DFT results

1. Ca2CdO2I2 (C2/m): DFT-PBEsol harmonic mean of the directional hole effective masses 0.591 m₀, median photon energy hν for optical transitions 6.135 eV
2. GeBr4 (I-42m), 6 GPa: PBEsol+D3 (remark: doubtful) harmonic mean of the directional hole effective masses 0.530 m₀
3. C2F3N (Cmc21), at 3 GPa: mBEEF (remark: doubtful) harmonic mean of the directional hole effective masses 6.581 m₀
4. Ag3HfF7 (Cm), +2.4% strain along [100], no Poisson relaxation: DFT-PBEsol (remark: doubtful) harmonic mean of the directional hole effective masses 5.644 m₀
5. Mg3Zn5S6Se2 (P3m1): DFT-r2SCAN harmonic mean of the directional hole effective masses 0.497 m₀
6. C6H10N2O4 (Ibam), 4 GPa: rVV10 harmonic mean of the directional hole effective masses 4.526 m₀
7. Mg4SSe3 (Amm2), (001) biaxial strain, ε∥ = +3.6%, ε⊥ = 0: DFT-PBEsol harmonic mean of the directional hole effective masses 0.577 m₀, energy relative to the unstrained structure 19.98 meV atom⁻¹, average in-plane stress (tensile positive) 3.325 GPa
8. C3H5NSe2 (P-1), fixed C3H5NS2 cell: r2SCAN+D3(BJ) harmonic mean of the directional hole effective masses 0.860 m₀
9. BaSr2CaHf2Ti2O12 (R3m): r2SCAN+rVV10 harmonic mean of the directional hole effective masses 1.345 m₀
10. C7H6ClNO2 (P-1), 1.5 GPa: r2SCAN+D3(BJ) (remark: doubtful: the cell isn't fully relaxed) harmonic mean of the directional hole effective masses 4.909 m₀
11. YInTi2O7 (Imma): DFT-r2SCAN (remark: doubtful) harmonic mean of the directional hole effective masses 1.017 m₀
12. ScSiGeTaO8 (I-4m2), (001) biaxial strain, ε∥ = +2.4%, ε⊥ = 0: r2SCAN+rVV10 harmonic mean of the directional hole effective masses 2.723 m₀
13. Li2BrI (P4/mmm): DFT-r2SCAN (remark: doubtful) harmonic mean of the directional hole effective masses 0.902 m₀
14. Sc2GeO4 (R-3m), 1.5 GPa: DFT-r2SCAN harmonic mean of the directional hole effective masses 2.303 m₀
15. CaTaNO2 (I4/mcm): LAK harmonic mean of the directional hole effective masses 0.396 m₀
16. Rb5RhSeO2 (P4/mmm): DFT-r2SCAN (remark: doubtful) harmonic mean of the directional hole effective masses 3.640 m₀